First-principles data

Ti₂VMoC₄ (R3m), Mn_V, 1 in 4 / HISS (remark: doubtful) / net spin magnetic moment per cell 5.111 μ_B
CuAlSeTe(010) surface (Cc), 4.1 Å film / mTASK / ionization potential (IP) 5.6 eV
Al5P2As3 (C2), (100) surface, 17.7 Å film / DFT-PBEsol / ionization potential (IP) 4.9 eV
ordered W₀.₅Mo₀.₅(100) surface (P4/nmm), 11.1 Å film / DFT-r2SCAN / surface energy γ 3.3 J/m2
In₃PSb₂ (P3̄m1) / r²SCAN+SOC / near-Fermi-level density of states (DOS, window half-width ≈ 0.4 eV) 0.459 states/eV per atom
HfPdNiAl(112̄0) surface (P6̄m2), 6.2 Å film / DFT-HSE06 / calculated band gap 0.0 eV
Sr3NiAg (C2/m), (010) surface, 8.2 Å film / WC (remark: doubtful: the cells may differ in a second way, such as a distortion that only some of them made, so their differences needn't come from the stated change) / near-Fermi-level density of states (DOS, window half-width ≈ 0.2 eV) 0.626 states/eV per atom
SnSe₃(100) surface (P2₁/m), 11.1 Å film / DFT-PBEsol / CBM depth below vacuum 4.5 eV
BaPd₂Ga(112̄0) surface (R3̄m), 4.4 Å film / DFT-r2SCAN / workfunction 3.5 eV
MgCd3S3Se (Pm), I substituting for S (site 3 of 3), 1 in 12 / r²SCAN+rVV10 / substitution energy E_sub 1.7 eV
Y₃AgAl₃Ge₂ (P6̄2m) / PET-OMat-S (machine-learned potential) / atomic volume 21 Å³ per atom
CsCNSe (Pnma), (100) surface, 4.0 Å film / DFT-r2SCAN / ionization potential (IP) 5.9 eV
Hf₃Zn₃N (Fd3̄m), Pb_Hf, 1 in 12 / DFT-HSE06 (remark: doubtful: it includes the strain energy of another functional's geometry) / substitution energy E_sub 3.2 eV
ZrMoN₂ (P6̄m2) / DFT (LDA) / near-Fermi-level density of states (DOS, window half-width ≈ 0.4 eV) 0.423 states/eV per atom
LiLa2RuO6 (P21/c), neutral O interstitial, 40-atom cell, from the pure elements / BLYP (remark: not the ground state; doubtful: it includes the strain energy of another functional's geometry) / E_f 2.1 eV
Hf5MoSi4 (P4/m) / DFT-PBEsol / enthalpy of formation -0.8 eV per atom
β-MoNi₄(100) surface, 5.7 Å film / DFT (LDA) / workfunction 5.0 eV
Co₈Sn (I4/mmm) / r²SCAN+rVV10 (remark: doubtful: it includes the strain energy of another functional's geometry) / enthalpy of formation 0.1 eV per atom
TaNbCN (P3m1) / rev-vdW-DF2 (remark: doubtful: it includes the strain energy of another functional's geometry) / enthalpy of formation -0.9 eV per atom
ZrRhAs(101̄0) surface (P6̄2m), 22.9 Å film / HSEsol (remark: doubtful: it includes the strain energy of another functional's geometry) / surface energy γ 2.3 J/m2
W₃CrB₄(100) surface (Imm2), 4.6 Å film / DFT-HSE06 / workfunction 4.6 eV
In₇GaP₇Sb (Cm), neutral V_In (site 5 of 7), 32-atom cell, from the pure elements / PET-OMat-S (machine-learned potential) / E_f 3.5 eV
Ag₂Cr₂TiSe₆(101̄0) surface (P3̄1m), 16.3 Å film / DFT-HSE06 / CBM depth below vacuum 4.8 eV
BaPdSn3 (I4mm), (100) surface, 7.3 Å film / DFT-r2SCAN / avg. NN distance rNN 2.867 Å / film thickness (nucleus to nucleus) 5.119 Å / shortest interatomic distance d_min 2.590 Å